| Formula | Case | Theory | Remark | Quadrupole coupling C_Q of ¹⁷O [MHz] | Field-gradient asymmetry η |
|---|---|---|---|---|---|
| amorphous InGaZnO4 cooled from the melt at 270 K/ps | O atom (bonded to 1 In, 1 Ga and 1 Zn; 3.34 Å from the defect) at interstitial H (charge +1; as a hydroxyl; nearest metals In at 2.4 Å, In at 2.6 Å, Zn at 2.8 Å, Zn at 2.8 Å and Ga at 2.8 Å) | DFT (r2SCAN) | such values missed their lab check; a learned potential made the glass | 5.49 | 0.33 |